Calculated properties

r2SCAN on HSE06 geometries predicts that Sn-site Zn adjacent to O-site N (Zn_Sn–N_O) in tetragonal rutile stannic oxide (charge 0, spin 1/2, about C1 symmetry, nucleus: Sn with 5 O at 2.03 to 2.08 Å and 1 N at 2.17 Å, 2.17 Å from the atom with the most spin) has a Voronoi spin population of the atom of -0.004 electrons.

PBEsol on HSE06 geometries predicts that O-site F adjacent to O-site F (F_O–F_O) in o-hafnia in Pca2_1 (charge -1, spin 1/2, on the O site with 3 Hf at a mean 2.10 Å and the O site with 4 Hf at a mean 2.18 Å, about C1 symmetry, nucleus: Hf with 6 O at 2.09 to 2.26 Å, 3.19 Å from the atom with the most spin) (remark: this charge is never the stable one; the electron may be partly the host's own) has a Voronoi spin population of the atom of 0.184 electrons.